First-principles data

C6* (chain) → CCCCC* + C* on Rh(211), chain-C6: a chain of bare carbon atoms by optB88-vdW//rev-vdW-DF2 (remark: the same calculation in rev-vdW-DF2 missed its lab check) => reaction barrier measured from the adsorbed reactant 1.12 eV
dissociation of adsorbed HCOOH into adsorbed CHOH and O on Cl-precovered Mo(110) (5.3 Cl atoms per nm²), simulation cell of 1.12 nm² in the surface plane by rev-vdW-DF2 (remark: this method missed its lab check on clean surfaces' barriers; the layer rearranges into a higher form than its reference, and a lower one may exist; the barrier may be too high, as the path starts above the reactants' lowest state) => reaction barrier measured from the adsorbed reactant 0.35 eV
the reaction Ru(Me-amd)2* → Ru(Me-amd)* + Me-amd* on Ru(10-15), Me-amd: N,N'-dimethylacetamidinate by RPBE//rev-vdW-DF2 (remark: the barrier may be too low, as DFT didn't follow the whole path; the barrier may be far too high, as the path may not begin at the reactant's lowest pose) => reaction barrier measured from the adsorbed reactant 0.03 eV
reaction CH2C* → CH2* + C* on Mo/Si-terminated tetragonal MoSi2(110) by r2SCAN+rVV10//rev-vdW-DF2 (remark: the same calculation in rev-vdW-DF2 missed its lab check) => reaction barrier measured from the adsorbed reactant 1.93 eV